DFT results

RPBE//rev-vdW-DF2 predicts that the reaction CH3CH2CH2* → CH3CHCH2* + H* on Si-terminated PtSi(011) (axes b < a < c) has an activation barrier relative to the adsorbed reactant of 1.40 eV.